Calculated properties

Ti3AuH3 (Pm-3n, no. 223) was studied in PBEsol+DMFT, where its maximum long-time d-shell magnetic moment in the paramagnetic phase equals 0.206 Bohr magnetons and its highest instantaneous on-site magnetic moment of the d electrons equals 1.646 Bohr magnetons.
Within HISS, YMnC2 (P63/mmc, no. 194) is found to have a mean density of states in a window of roughly ±0.2 eV centred on EF of 0.211 states/eV per atom, a spin polarization P close to the Fermi level of -25.48 % and a maximum atom-resolved spin moment of 3.438 Bohr magnetons.
Within DFT (PBEsol), KNaMoO2F4(100) (P4/nmm, no. 129) (t_film = 6.0 Å) is found to have an ionization energy of 7.13 eV.
A (110)-oriented surface of neptunium(IV) chloride (NpCl4) (I41/amd, no. 141) (t_film = 17.4 Å) was studied in r2SCAN meta-GGA (remark: doubtful: the cell isn't fully relaxed), where its electron affinity equals 7.11 eV.
The (11-20) surface of MgCd4S3Se2 (R3m) (4.2 Å film) was studied in HISS, where its calculated minimum vertical band gap equals 3.515 eV.
The (100) surface of Co2PdNi (I-4m2) (5.4 Å film) was studied in DFT (PBEsol), where its γ_surf equals 2.53 J m-2.
W at the Mo position in molybdenum mononitride (MoN) (P3m1, no. 156) (1/18 substitution) was studied in DFT (PBEsol), where its substitution energy equals 0.35 eV.
Within HSE06 hybrid DFT, Ag at the K position in KCuS (P63/mmc, no. 194) (1/8 substitution) (remark: doubtful: it includes the strain energy of another functional's geometry) is found to have a substitution energy of 2.29 eV.
Sc4ZrNi5(110) (P4/mmm, no. 123) (t_film = 4.4 Å) was studied in HSE06 hybrid DFT (remark: doubtful: it includes the strain energy of another functional's geometry), where its γ_surf equals 1.27 J m-2.
Cr at the W position (4-fold site) in lanthanum(III) tungstate (La2W3O12) (C2/c, no. 15) (1/6 substitution) was studied in HSE06 hybrid DFT, where its substitution energy equals 2.89 eV.
Within HISS, K2Pd2CoS4(110) (Fmmm, no. 69) (t_film = 10.5 Å) (remark: doubtful: this k-mesh is coarse for a metal) is found to have an electron affinity of 3.40 eV.
Within HSE06 hybrid DFT, Bi substituting for Si in Ni3Si (Pm-3m) (1 in 8) is found to have a substitution energy of 2.62 eV.
Within r²SCAN+rVV10+SOC, Nb2PtGa3 (P63/mmc, no. 194) is found to have a calculated E_gap of 0.00 eV.
Within DFT (PBEsol), CaNi2Cu4(101) (I4/mmm, no. 139) (t_film = 7.6 Å) is found to have a mean density of states in a window of roughly ±0.2 eV centred on EF of 0.614 states/eV per atom.
HfCu4Zn4(100) (I4/mmm, no. 139) (t_film = 4.2 Å) was studied in DFT (PBEsol) (remark: doubtful), where its work function equals 4.50 eV.
Within HSE06 hybrid DFT, a (001)-oriented surface of lithium superoxide (LiO2) (Pbca, no. 61) (t_film = 11.0 Å) is found to have a calculated minimum vertical band gap of 2.027 eV.
Within DFT-LDA, LiFeCl4 (I-4, no. 82) is found to have an E_f of -1.31 eV per atom.
Sn at the Al position in YAlGeO5 (Pbam, no. 55) (1/4 substitution) was studied in r²SCAN+D3(BJ), where its calculated max. energy gap near EF equals 4.039 eV and its calculated highest occupied to lowest unoccupied eigenvalue gap equals 0.000 eV.
Within DFT (PBEsol), the (100) surface of Fe5Co4Ge (C2/m) (11.5 Å film) is found to have a net spin moment of 1.84 Bohr magnetons per atom.
Within r2SCAN meta-GGA, Al at the Ga position (next to 4 Sb) in Ga7P2As2Sb3 (P1, no. 1) (1/14 substitution) is found to have a substitution energy of -0.02 eV.
Within PET-OMAD-S (machine-learned potential), Ge at the Cu position in roquesite (copper indium disulfide) (1/8 substitution) is found to have a substitution energy of 1.77 eV.
Within r²SCAN+D3(BJ), a neutral Se vacancy (site 2 of 2) in Pt3S2Se2Te2 (Cm) (36-atom cell) is found to have a mean density of states in a window of roughly ±0.4 eV centred on EF of 0.282 states/eV per atom.
Sr2IrNiGa4 (Pm, no. 6) was studied in DFT-LDA, where its mean density of states in a window of roughly ±0.4 eV centred on EF equals 0.491 states/eV per atom.
La3RuTe (C2/m, no. 12) was studied in N12, where its mean density of states in a window of roughly ±0.2 eV centred on EF equals 0.741 states/eV per atom.